Simulation summary

When a surface Hf atom (bonded to 7 O, and to Cl of the adsorbate; 1.5 Å below the adsorbate-free surface's top heavy atom) beside the adsorbed product of the step HfCl3* → HfCl2* + Cl* (earlier: HfCl4 dissociates at its bond to Cl) on clean m-HfO₂(1̄11) (adsorbate coverage of 0.76 per nm²) is calculated with r2SCAN+rVV10 (remark: the product may have lower forms), the smallest bonded Hf–O distance is 1.95 Å, the maximum bond distance r_max(Hf–O) is 2.35 Å and the length of the Hf-Cl bond to the adsorbed species is 2.97 Å.